First-principles data

Calculations on Nb5V in C2/m with GGA-PBEsol yield a lowest optical phonon at the zone centre (negative if imaginary) of 118.3 cm⁻¹.

With MEAM (force field), we obtain for CrCo$_5$ in C2/m, monoclinic a lowest optical phonon at the zone centre (negative if imaginary) of 130.5 cm⁻¹.

With GGA-PBEsol, we obtain for Sc$_2$HfGe$_2$ in P4/mbm, tetragonal a lowest optical phonon at the zone centre (negative if imaginary) of 84.27 cm⁻¹.

Calculations on CaLa$_2$Cu$_3$ in P4/mmm, tetragonal with GGA-PBEsol yield a lowest optical phonon at the zone centre (negative if imaginary) of 49.26 cm⁻¹.

With GGA-PBEsol, we obtain for Mg$_8$ScPt$_6$ in R$\bar{3}$, rhombohedral a lowest optical phonon at the zone centre (negative if imaginary) of 77.59 cm⁻¹.

Calculations on Tl$_3$SeF in P2$_1$/m, monoclinic with PET-MAD-S 1.6 (machine-learned potential) yield a lowest optical phonon at the zone centre (negative if imaginary) of 16.73 cm⁻¹.

With SevenNet-l3i5+D3(BJ) (machine-learned potential), we obtain for HfZrSnS$_6$ in R3, rhombohedral a lowest optical phonon at the zone centre (negative if imaginary) of 58.18 cm⁻¹.

With MACE-MPA-0 (machine-learned potential), we obtain for Ti$_6$C$_3$O$_2$ in C2/m, monoclinic a lowest optical phonon at the zone centre (negative if imaginary) of 198.8 cm⁻¹.

With MACE-MPA-0 (machine-learned potential), we obtain for Hf$_2$RuRh in P4/mmm, tetragonal a lowest optical phonon at the zone centre (negative if imaginary) of 74.81 cm⁻¹.

With PET-OMat-S (machine-learned potential), we obtain for Nb$_5$Pd$_2$ in I4/mmm, tetragonal a lowest optical phonon at the zone centre (negative if imaginary) of 60.17 cm⁻¹.

Calculations on WMoS$_2$Te$_2$ in P2/m, monoclinic with rVV10 yield a lowest optical phonon at the zone centre (negative if imaginary) of 21.90 cm⁻¹.

Calculations on Ti$_5$Co$_3$Al$_2$ in P4/mmm, tetragonal with PET-OMat-S (machine-learned potential) yield a lowest optical phonon at the zone centre (negative if imaginary) of 62.68 cm⁻¹.